- SbAs3Se6 (#11): r²SCAN+rVV10 electrons per atom (filled shells, Sb 5s) 1.9, band centre from the valence band top (filled shells, Sb 5s) -8.62 eV, electrons per atom (filled shells, Sb 5p) 2.5, electrons per atom (filled shells, As 4s) 1.9, band centre from the valence band top (filled shells, As 4s) -10.35 eV, electrons per atom (filled shells, As 4p) 2.7
- YSc2In9 (#123): r²SCAN electrons per atom (filled shells, Y 4d) 2.4, band centre from the Fermi level (filled shells, Y 4d) -2.27 eV, electrons per atom (filled shells, Sc 3d) 2.0, band centre from the Fermi level (filled shells, Sc 3d) -1.73 eV, electrons per atom (filled shells, In 5s) 1.1, band centre from the Fermi level (filled shells, In 5s) -5.63 eV